Calculations on the (100) surface plane of CsCNO [Pnma] (11.7 Å film) with SCAN (remark: doubtful: it includes the strain energy of another functional's geometry) yield a surface energy σ of 0.12 J/m².
With DFT-r2SCAN, we obtain for the (100) surface plane of TiCd [P4/nmm] (10.0 Å film) a work function φ of 3.62 eV.
With DFT-r2SCAN, we obtain for neutral V_Mo (site 1 of 2) in MoN [P63/mmc] (32-atom cell, Mo-rich) a formation energy E_f of 1.21 eV.
With DFT-PBEsol, we obtain for Co5ZnO8 [F-43m] a largest single-site spin moment (m_max) of 2.258 Bohr magnetons.
Calculations on the (001) surface plane of IrCoSi2 [P21] (9.2 Å film) with DFT-PBE yield a work function φ of 4.65 eV.
With LDA+U, we obtain for Ba2SbVO6 [Pm] a magnetic moment per atom of 0.07 μ_B/atom.
With PBE+D4, we obtain for ordered K2Se1.5S1.5 [P1] (remark: doubtful: it includes the strain energy of another functional's geometry) an excess enthalpy over a mechanical mixture of Cmc21 K2S3 and Cmc21 K2Se3 of 29.12 meV per atom.
With WC, we obtain for the (11-20) surface plane of AlB2-type YSi2 (10.2 Å film) a work function φ of 3.67 eV. Experimentally, YSi2 (phase not stated) has a work function of 3 eV.